{"formula": "low-density non-crystalline InGaZnO₄ (mass density 5.24 g/cm³)", "case": "O atom (neighbours Ga at 1.82 Å (which has 4 O), In at 2.15 Å (6 O), In at 2.18 Å (5 O)), no defects, quench #4", "xc": "r²SCAN ΔSCF", "remark": "not checked against measurements; a learned potential made the glass", "O 1s core-level shift (CLS) from the mean O binding energy in the pristine film [eV]": -0.51}
{"formula": "a-HfO₂ (6.7 OH/nm²)", "case": "reaction O-[C3H9Si]* + Hf(NEtMe)4 → O-Hf(NEtMe)3* + [C3H9Si]NEtMe (Hf(NEtMe)4 = tetrakis(ethylmethylamido)hafnium) at a full inhibitor layer of (dimethylamino)trimethylsilane (bound by SiMe3(NMe2) + H* → SiC3H9* + C2H7N; 2.5 per nm²), less one molecule per cell,, cell footprint 1.19 nm², gas pressure set to 10 Pa", "xc": "transition-state theory on r²SCAN+rVV10", "remark": "not checked against measurements; crowded by its periodic images; one patch of a glass that a learned potential made; other bonds change too; with estimated vibrations", "log10 of the site-normalised net rate (s⁻¹) at 150 °C, parallel reactions not considered": -11.0, "log10 of the site-normalised net rate (s⁻¹) at 250 °C, parallel reactions not considered": -10.6, "log10 of the site-normalised net rate (s⁻¹) at 350 °C, parallel reactions not considered": -10.2}
{"formula": "amorphous SiO2 with 4.1 OH per nm²", "case": "reaction O-H* + AlMe2(OiPr) → O-AlMe(OiPr)* + CH4 (first ligand exchange), 1.45 nm² cell", "xc": "r²SCAN+rVV10", "remark": "not checked against measurements; includes a rearrangement after desorption; one patch of a glass that a learned potential made; the reference surface relaxed to a lower form", "desorption energy of the gaseous product [eV]": -0.77}
{"formula": "the reaction RuO(Me-amd)* → Ru(Me-amd)* + O* on Ru(10-15)", "case": "Me-amd: N,N'-dimethylacetamidinate", "xc": "harmonic transition-state theory on r²SCAN+rVV10//rev-vdW-DF2", "remark": "the same calculation in rev-vdW-DF2 missed its lab check on barriers", "log₁₀ of the forward rate constant kf (s⁻¹) at 200 °C": 7.1, "log₁₀ of the forward rate constant kf (s⁻¹) at 300 °C": 8.1, "log₁₀ of the forward rate constant kf (s⁻¹) at 400 °C": 8.8, "log10 kb (s⁻¹ per site, unit coverages) at 300 °C": 4.5}